Simulation summary

* the gas-phase dissociative ionization e⁻ + MgH(NEt2) → MgH⁺ + NEt2 + 2 e⁻: r2SCAN-D4//ωB97X-D3(BJ) (remark: not checked against measurements) Eth (thermochemical, 0 K) 9.88 eV
* HfO2 (Pca21), F on O's site next to Si on Hf's site, charge 0, spin 1/2, on the O site with 3 Hf at a mean 2.10 Å, about C1 symmetry, nucleus: F with 2 Hf at 2.07 to 2.17 Å, part of the defect, 2.63 Å from the atom with the most spin: DD-PBE0 on HSE06 geometries (remark: this charge is never the stable one; the electron may be partly the host's own) a_iso(¹⁹F) 241 MHz, ¹⁹F dipolar hyperfine coupling T (A∥ = A_iso + 2T) 29.3 MHz, spin density integrated over the atom's Voronoi cell 0.040 electrons
* rutile (TiO₂), Mg at the Ti position next to a vacancy on the O sublattice, charge +1, spin 1/2, about C1 symmetry, nucleus: Mg with 5 O at 1.95 to 2.02 Å, part of the defect, 2.0 Å from the atom with the most spin: DD-PBE0 on HSE06 geometries (remark: this charge is never the stable one; the isotropic part lacks core polarization) isotropic part of the ²⁵Mg hyperfine tensor 3.24 MHz, b(²⁵Mg) = (A∥ − a)/2 -0.28 MHz
* gaseous RhMe(CO)2, name: dicarbonyl(methyl)rhodium: binary-encounter-Bethe (BEB) theory on G0W0 levels//ωB97X-D3(BJ) (remark: not checked against measurements) electron-impact total ionization cross section (TICS) at 10 eV 0.370 Å², electron-impact total ionization cross section (TICS) at 12 eV 1.38 Å², electron-impact total ionization cross section (TICS) at 15 eV 2.93 Å², electron-impact total ionization cross section (TICS) at 20 eV 6.07 Å², electron-impact total ionization cross section (TICS) at 30 eV 10.9 Å², electron-impact total ionization cross section (TICS) at 50 eV 14.9 Å²
* Al(111) with no preadsorbed species, band of the antisymmetric C-H stretch of CH3 bonded to Al (2 modes per cell) at the reacting site after the step SiMe3* → SiMe2* + Me* (earlier: SiMe3(NMe2) dissociates at its bond to NMe2), cell area 1.1 nm²: rev-vdW-DF2 (remark: such values missed their lab check in r2SCAN+rVV10; the product may have lower forms) ω_harm (intensity-weighted mean) 2979 cm^-1
* amorphous Ga-Zn oxide (Ga:Zn = 2:1), Ga atom (neighbours O at 1.82, 1.84, 1.90 and 1.94 Å; nearest metal Zn at 2.84 Å; 3.3 Å from the defect) at interstitial H (charge +1; as a hydroxyl; nearest metals Ga at 2.3 Å, Ga at 2.6 Å, Ga at 2.7 Å, Ga at 3.1 Å and Ga at 3.3 Å): r²SCAN (remark: not checked against measurements; a learned potential made the glass; includes a lasting rearrangement of the glass; without the cell's charged background, about 0.2 eV higher per unit of positive charge; with the core hole its sign may differ) Ga 1s BE shift (initial state only) vs. mean Ga BE of the defect-free film 0.28 eV, initial-state chemical shift of the Ga 1s XPS binding energy from the same atom's defect-free value 0.66 eV
* Ni₂Si (Pnma), Rh interstitial: r²SCAN (remark: not checked against measurements; it pushes an atom of Ni off its site) Rh defect formation energy (reference: elemental bulk Rh) 2.65 eV
* wurtzite GaN, B at the Ga position next to a native N interstitial, charge +1, Cs symmetry, local vibrational mode: the 2nd highest of 8: RPBE at r2SCAN's lattice harmonic frequency ω 805 cm^-1
* hydroxylated rutile SnO2(110), with 4.7 terminal OH and 4.7 bridging OH per nm², ordered monolayer of the aminosilane C10H17NSi (O-H* + R-SiMe2(NMe2) → O-SiMe2R* + HNMe2, R = phenyl), 1-molecule cell, 2.33 molecules/nm²: rev-vdW-DF2 (remark: not checked against measurements; sensitive to the slab's thickness) monolayer formation energy per molecule from the uncoated substrate and the vapor (negative values favorable) -0.88 eV, area-normalised energy of reaction between the uncoated substrate and the vapour (negative when exothermic) -2.0 eV/nm²
* quartz-type GeO₂, vacancy on the O sublattice, spin-polarized, total moment 0 μB at charge state +2 and 1 μB at charge state +1: r²SCAN (remark: one charge is never the lowest (negative U); one vibration describes it poorly; such values missed their lab check) HR factor, q = +2, starting at the q = +1 geometry 81, effective harmonic phonon energy of the q = +2 potential energy curve in the +2/+1 configuration coordinate diagram 23 meV, effective harmonic phonon energy of the q = +1 potential energy curve in the +2/+1 configuration coordinate diagram 23 meV
* Sn-doped GaN (P63mc, 2.78% of N sites substituted, 1.2×10²¹ cm⁻³), neutral dopants arranged periodically, fixed undoped r2SCAN cell, without spin-orbit interaction: HSE06 on r2SCAN geometries (remark: not checked against measurements) calculated mean energy of the second-lowest minority-spin impurity band in the gap above the valence band edge 2.01 eV, calculated bottom of the second-lowest minority-spin impurity band in the gap above the valence band edge 1.78 eV, calculated top of the second-lowest minority-spin impurity band in the band gap, measured from the valence-band maximum 2.71 eV, filling of the second-lowest spin-minority impurity band within the gap 75 %, Sn site projection of the second-lowest impurity band in the minority-spin gap 37 %, contribution of the neighbors of Sn to the second-lowest minority-spin impurity band in the gap 27 %
* adsorbate-free β-Ga₂O₃(010), N atom (bonded to 2 C and Hf, and to Ga of the surface; N-C 1.47 to 1.48 Å, N-Hf 2.52 Å, N-surface Ga 1.94 Å; one of 2 alike) of intact adsorbed Hf(NMe2)4, adsorption density 0.73 nm⁻²: HSE06 ΔSCF on r2SCAN+rVV10 geometries (remark: its lab check passed, but had no case like this; the surface is metastable, as it has a lower form; partly dissociated, with a bond stretched by over 18%; a bond of the surface opens) N 1s core ionization energy (relative to the vacuum level of the surface with no adsorbate, calibrated using one experimental peak) 404.49 eV